Calculated properties

formula; space group; case; method; remark; result
polar orthorhombic HfO2; #29; silicon incorporated on the hafnium sublattice adjacent to a vacancy on the oxygen sublattice, q = +2, 3-coordinate O site, point group C1; HSE06 at r2SCAN's lattice; the structure may be metastable in r2SCAN; average distance between the defect Si atom and 4 neighboring O atoms 1.678 Å
indium gallium oxide (amorphous, 1 In per 5 Ga); -; "O atom (of a hydroxyl; neighbours Ga at 1.87 Å (which has 4 O), In at 2.19 Å (5 O); H at 0.999 Å; 1.0 Å from the defect) at interstitial H (charge +1; as a hydroxyl; nearest metals Ga at 2.4 Å, In at 2.6 Å, Ga at 2.7 Å, Ga at 2.9 Å and Ga at 3.0 Å), broadening = 1 eV, energy calibrated to expt. ZnO peak"; r2SCAN with a full core hole; "not checked against measurements; a learned potential made the glass"; O K-edge XAS cross section at the maximum of the sole peak 1.65 Mb
a bilayer of BiTeBr (Te-Bi-Br from the bottom) on BiTeBr (Br-Bi-Te from the bottom) in AcB AcB stacking; -; sites lettered from the bottom, anions in capitals; r2SCAN+rVV10; not checked against measurements; "E_VBM(Γ) − E_vac (top side) -6.309 eV; VBM weight on layer 1 from the bottom 50 %; VBM weight on layer 2 from the bottom 50 %; vacuum-aligned CBM at the Gamma point (top-side vacuum reference) -4.852 eV; fraction of the CBM state localized on layer 1 from the bottom 50 %; fraction of the CBM state localized on layer 2 from the bottom 50 %"
anatase TiO2; #141; vanadium incorporated on the titanium sublattice, charge -1, spin 1, about C2v symmetry, nucleus: Ti with 6 O at 1.93 to 2.01 Å, 3.0 Å from the atom with the most spin, mean of 2 alike; r2SCAN on HSE06 geometries; not checked against measurements; ⁴⁷Ti QCC 1.80 MHz
In-Ga-Zn oxide (amorphous, 4:1:1 metal atomic ratio); -; "O atom (bonded to 2 In and 1 Ga; 3.90 Å from the defect) at interstitial H (charge -1; as a hydroxyl; nearest metals In at 2.6 Å, In at 2.7 Å, In at 2.8 Å, Zn at 3.2 Å and In at 3.2 Å)"; LAK on r2SCAN geometries; "such values missed their lab check; a learned potential made the glass; it may ionize in a larger cell; metals trap two of the electrons, and in HSE06 such forms are almost never as stable as charge +1"; nuclear quadrupole coupling constant C_Q of ¹⁷O 5.08 MHz
bixbyite-type Y2O3(111) prefluorinated with 3.1 F/nm² in bridge sites, after uptake of 2.1 HF/nm²; -; lateral cell area of 1.94 nm²; r2SCAN+rVV10; from a provisional projection; "ICOHP(H-O), mean for added H bonded to 1 O -9.39 eV; average H–O ICOBI of added H atoms coordinated to 1 O 0.83"
Al3InAs4; #215; sodium incorporated on the aluminum sublattice, atomically ordered alloy, growth limit most favourable to defect formation, sodium and aluminum chemical potentials of -0.92 and -1.14 eV, respectively, measured from the elements; r2SCAN with HSE06 band edges; not checked against measurements; "formation energy in the +3 charge state with the Fermi level at the valence band maximum 3.12 eV; formation energy in the 0 charge state with the Fermi level at the valence band maximum 2.53 eV; formation energy in the -2 charge state with the Fermi level at the valence band maximum 3.95 eV; formation energy with the Fermi level at midgap 1.80 eV"
Si-Ge oxidation in SiH2(OH)-GeH3 (cluster model for SiGe) by peroxyethanoic acid with added HF, aqueous; -; 3 explicit H2O added, c(etchant) = 1 mol/L, etchant parts already associated, alternative path other than the lowest, multistep oxidation; r2SCAN-D4/SMD//B3LYP-D4; "this method missed its lab check; ωB97M-V's barriers for Ge and SiGe are far above those from measured etch rates"; effective activation Gibbs energy at 25 °C (maximum rise above the lowest preceding minimum, reactants included) 57.3 kJ mol⁻¹
HfO2/SiO2 on Si(001); -; "Si atom (bonded to 1 O at 1.65 Å and 3 Si at 2.33 to 2.37 Å; bonded to the added O; 1.9 Å into the Si from the Si/SiO2 interface at the channel's upper face) at interstitial O (charge 0; 0.8 Å into the Si from the Si/SiO2 interface at the channel's upper face) in a stack"; HSE06 ΔSCF; "atoms' shifts narrowly missed their lab check; one small model of the interface; the frozen core made Si's shifts 12% too large in test molecules"; XPS binding-energy shift of Si 2p from the same atom's defect-free value 0.74 eV
Ge(100)-(2×1), with one SH and one H on each dimer, and every SH on the same side of the row; -; recoil ejection of H from the surface, kick along the outward normal to the H atom, which has 1 H-S bond to the surface and is outermost, 1.28 nm² cell at 0 K; r2SCAN molecular dynamics; "this method missed its lab check on differences between elements' cohesive energies; a weaker kick sends it skimming sideways, and might free it in the end"; "minimum recoil energy for ejection 4.44 eV; ratio of the threshold recoil energy Tth to the fixed-atom removal energy E_rem 1.20"
reaction Ru(tmm)(CO)3* → Ru(tmm)(CO)2* + CO* on Al-terminated RuAl(100) precovered with 5.0 C2H5 per nm²; -; 1.61 nm² cell, tmm: trimethylenemethane; rev-vdW-DF2; "this method missed its lab check on clean surfaces' barriers; DFT didn't follow the whole path"; "forward barrier Ea,fwd, referenced to the adsorbed reactant 2.07 eV; ETS − E(gas-phase reactant) 1.72 eV"
SrO-terminated tetragonal SrTiO3(001), hydroxylated and reconstructed, with bridging OH (two Sr each) and lattice OH, and Cl in place of 5.0 OH per nm²; -; lateral cell area of 1.21 nm²; r2SCAN+rVV10; a rebuilt layer, which a real surface needn't reach; "E_HOMO of the slab's top half (vs. vacuum level) -6.57 eV; CBM of the slab's upper half vs. vacuum -3.95 eV"
reaction WH2Cp2(g) + 4 CH3CH2OH(g) → W(s) + 4 CH3CHO(g) + 5 C2H4(g); -; -; RPBE//rev-vdW-DF2; this method missed its lab check, putting depositions too far uphill; "electronic energy of reaction 1.72 eV; ΔG_rxn (200 °C, each gas at 1 bar) -2.13 eV; ΔG_rxn (300 °C, each gas at 1 bar) -2.85 eV; ΔG_rxn (400 °C, each gas at 1 bar) -3.55 eV"
OH-terminated α-cristobalite SiO2(101) with 4.9 single Si-OH groups per nm²; -; "band of the Si-O stretch of OH bonded to Si (mixed with the bend of OH bonded to Si; motion of the slab's own bonds; the higher in wavenumber of 2 such; 5 modes per cell) at the reacting site before the step B-O-H* + HfCl4 → B-O-HfCl3* + HCl (earlier: BCl3 binds at O-H and loses Cl as HCl, then H2O replaces the grafted group's Cl with OH, releasing HCl (twice)), lateral cell size 1.6 nm²"; r2SCAN+rVV10; such values missed their lab check in r2SCAN+rVV10; intensity-weighted average harmonic wavenumber 953 cm⁻¹
the gas-phase abstraction Cu(acac)2 + NH2 → Cu(CH3C(O)CHC(CH2)O)(acac) + NH3; -; acac: acetylacetonate; transition-state theory with Eckart tunneling on PBE0-D3(BJ)//ωB97X-D3(BJ); not checked against measurements; "log10(k∞/cm³ molecule⁻¹ s⁻¹) at 100 °C -14.3; log10(k∞/cm³ molecule⁻¹ s⁻¹) at 200 °C -14.0; log10(k∞/cm³ molecule⁻¹ s⁻¹) at 300 °C -13.8; log10(k∞/cm³ molecule⁻¹ s⁻¹) at 400 °C -13.6"
amorphous In-Ga oxide (In:Ga = 1:2); -; "O atom (of a hydroxyl; neighbours Ga at 1.90 Å (which has 4 O), Ga at 2.15 Å (6 O), In at 2.59 Å (5 O); H at 0.986 Å; 0.99 Å from the defect) at interstitial H (charge +1; as a hydroxyl; nearest metals Ga at 2.3 Å, Ga at 2.7 Å, In at 2.7 Å, Ga at 2.8 Å and Ga at 2.9 Å), 1 eV broadening, energy scale calibrated to ZnO's measured peak"; LAK with a full core hole on r2SCAN geometries; "not checked against measurements; a learned potential made the glass; includes a lasting rearrangement of the glass"; "O K-edge XANES peak height (absolute cross section, peak 1 of 4) 0.81 Mb; peak absorption cross section at the oxygen K edge (2nd peak out of 4) 1.02 Mb; O K-edge XANES peak cross-section (peak 3 of 4) 1.07 Mb; O K-edge XAS peak cross-section (peak 4 of 4) 1.12 Mb"
clean (001) face of TiSi2 in the C54 structure; -; "surface Si atom (bonded to 2 Si and 4 Ti, and to Si of the adsorbate; 0.1 Å above the adsorbate-free surface's top heavy atom) beside intact adsorbed Si(OEt)4, coverage 0.64 × 10¹⁴ cm⁻²"; r2SCAN ΔSCF on r2SCAN+rVV10 geometries; "its lab check passed, but had no case like this; the thin slab distorts; the surface is metastable, as it has a lower form"; "Si 2p3/2 binding energy (referenced to the Fermi level, calibrated to one measured line) 99.05 eV; Si 2p3/2 CLS relative to the substrate component 0.08 eV; Si 2p3/2 BE shift from the substrate line (initial-state part only) 0.13 eV; final-state component of the Si 2p3/2 CLS (referenced to the substrate line) -0.05 eV"
rearranged form of amorphous Al2O3 with F, then modified (O replaced by 2 F: 0.9 per nm²); -; recoil ejection of AlF from the surface, AlF with its bridging ligands kicked collectively along the outward normal, 3 Al–O + 1 Al–F + 1 F–Al bonds to the surface, Al depth 3.95 Å below the top atom, cell area 1.11 nm², 0 K; r2SCAN; a learned potential made the glass; "pre-kick mean Al-O bond length to the surface 1.79 Å; initial length of the Al–F bond to the surface 1.81 Å; initial length of the F–Al bond to the surface 1.80 Å; r(Al–F) within the group, before the kick 1.82 Å; total QTAIM charge of the group prior to recoil 1.63 e; q(Al) of the kicked atom (Bader partitioning, before recoil) 2.51 e"
amorphous In-Ga oxide (In:Ga = 2:1); -; "O atom (bonded to 3 In and 1 Ga; 2.97 Å from the defect) at an O vacancy (charge +2; the missing O was bonded to 2 In and 1 Ga; nearest metals Ga at 2.0 Å, In at 2.0 Å, In at 2.5 Å, In at 3.4 Å and In at 3.4 Å)"; LAK on r2SCAN geometries; "such values missed their lab check; a learned potential made the glass"; nuclear quadrupole coupling constant C_Q of ¹⁷O 2.40 MHz
amorphous In-Ga-Zn oxide (In:Ga:Zn = 2:1:3); -; "Zn atom (bonded to 4 O; 2.87 Å from the defect) at an O vacancy holding one H (charge -1; as H on metal; the missing O was bonded to 2 In and 2 Zn; nearest metals Zn at 1.5 Å, In at 1.7 Å, Zn at 2.1 Å, In at 2.5 Å and In at 3.5 Å)"; HSE06 on r2SCAN geometries; "such values missed their lab check; a learned potential made the glass; it may ionize in a larger cell; metals trap two of the electrons, and in HSE06 such forms are almost never as stable as charge +1"; ⁶⁷Zn quadrupolar coupling constant C_Q -19.4 MHz
gaseous Re(OMe); -; name: methoxorhenium; binary-encounter-Bethe (BEB) theory on G0W0 levels//ωB97X-D3(BJ); not checked against measurements; "Maxwellian-averaged ionization rate coefficient at an electron temperature of 2 eV 1.2e-15 m³/s; Maxwellian-averaged ionization rate coefficient at an electron temperature of 3 eV 6.1e-15 m³/s; Maxwellian-averaged ionization rate coefficient at an electron temperature of 5 eV 2.7e-14 m³/s; Maxwellian-averaged ionization rate coefficient at an electron temperature of 10 eV 1.1e-13 m³/s"
nickel at the coincidence-lattice interface between the (110) face of Mo and the (0001) face of Ru; -; most stable site, solute coverage 1 per 1.05 nm², surface-cell ratio 15:16, rotation angle 24.7°, Ru strain 3% and 0.9%; r2SCAN; an idealized interface, with no sites tried inside the Ru; "shortest Ni-Mo distance from the solute 2.51 Å; shortest Ni-Ru distance from the solute 2.53 Å; Bader partial charge of the Ni impurity atom -0.49 e; Hirshfeld magnetic moment on the Ni solute atom 0.00 μ_B; Voronoi volume of the Ni solute 15.0 Å^3"
polar orthorhombic (Pca21) Hf0.5Zr0.5O2 with Ca on 6.25% of the cation sites and compensating vacancies on 3.12% of the O sites; -; clamped to the polar phase's (111) plane at 0% biaxial strain, in its own lowest orientation, one quasi-random Hf15Zr15Ca2O62 cell; PBEsol; not checked against measurements; film energy relative to the polar orthorhombic phase (Pca2_1) film 0.0 meV per formula unit
B-site Hf substitutional in a freestanding hexagonal BN sheet; -; -; rev-vdW-DF2; such values missed their lab check; "(+/0) defect level above the top of the valence band 1.31 eV; (+1/0) transition level referenced to vacuum -4.66 eV"